Task: estimate the DFT (r2SCAN) result for the Sc7In3N2 (0 1 0) surface (Cmmm).
Answer: surface energy σ 0.82 J/m2

Task: estimate the r2SCAN+rVV10 result for the Al2GeSe (1 1 0) surface (I-42d).
Answer: surface energy σ 0.85 J/m2

Task: estimate the DFT (r2SCAN) result for the TaWMo (0 1 0) surface (Fmm2).
Answer: surface energy σ 3.03 J/m2

Q: What does DFT (r2SCAN) give for the La2Sn5 (1 3 1) surface (Cmmm)?
A: The surface energy σ is 0.69 J/m2.

Q: What does DFT (r2SCAN) give for the (001) surface of breyite (CaSiO3) (P-1)?
A: The surface energy σ is 0.50 J/m2.

Q: What does DFT (PBEsol) give for the Heusler Ni2ZrGa (1 1 1) surface (NSP calculation)?
A: The surface energy σ is 2.09 J/m2.

Q: What does DFT (r2SCAN) give for a (11-20) slab of Sr3Al2O6 (tristrontium aluminate) (R32)?
A: The surface energy σ is 1.20 J/m2.

Q: What does r2SCAN+rVV10 give for the CaSnSe2 (10-17) surface (R-3m)?
A: The surface energy σ is 0.41 J/m2.

Q: What does r2SCAN+rVV10 give for a (1 0 0) slab of BaCuSF (barium copper sulfur fluoride) (P4/nmm)?
A: The surface energy σ is 0.71 J/m2.

Task: estimate the DFT (r2SCAN) result for the alpha-strontium metasilicate (1 0 -1) surface.
Answer: surface energy σ 0.73 J/m2

Task: estimate the DFT (r2SCAN) result for the (20-1) surface of Ag2Ga2SeS3 (C2).
Answer: surface energy σ 0.43 J/m2

Q: What does DFT (r2SCAN) give for the BaPdZn (0001) surface (P6_3/mmc)?
A: The surface energy σ is 0.75 J/m2.

Task: estimate the DFT (r2SCAN) result for the Pt7Cu (2 1 1) surface (Fm-3m).
Answer: surface energy σ 1.98 J/m2

Task: estimate the DFT (PBEsol) result for the Y6GaS4 (1 3 0) surface (Cmcm).
Answer: surface energy σ 0.90 J/m2

Task: estimate the DFT (r2SCAN) result for the Bi3InO6 (0 0 1) surface (Cmc2_1).
Answer: surface energy σ 0.48 J/m2

Q: What does DFT (r2SCAN) give for the Ta4CoBe (1 0 0) surface (I422) (NSP calculation)?
A: The surface energy σ is 2.98 J/m2.

Q: What does r2SCAN+rVV10 give for the MnIn3Al8Sb12 (1 -3 2) surface (P1)?
A: The surface energy σ is 0.70 J/m2.

Task: estimate the r2SCAN+rVV10 result for the (110) surface of InSb2Te (P4/mmm).
Answer: surface energy σ 0.40 J/m2

Q: What does DFT (r2SCAN) give for the Sc2CoGe2 (0 0 1) surface (C2/m)?
A: The surface energy σ is 1.38 J/m2.

Q: What does DFT (r2SCAN) give for the Na3CaTbMo4O16 (1 -1 0) surface (P-1)?
A: The surface energy σ is 0.54 J/m2.

Q: What does DFT (r2SCAN) give for the (001) surface of CaCoAsH (P4/nmm)?
A: The surface energy σ is 1.27 J/m2.

Q: What does DFT (r2SCAN) give for the Be7Cd8SnGe16P32 (2 1 1) surface (I-4)?
A: The surface energy σ is 0.64 J/m2.

Q: What does DFT (PBEsol) give for the Nb4AlC2 (0 2 3) surface (Cmcm)?
A: The surface energy σ is 2.56 J/m2.

Task: estimate the DFT (r2SCAN) result for the (110) surface of CuBe2InS4 (I-42m).
Answer: surface energy σ 0.57 J/m2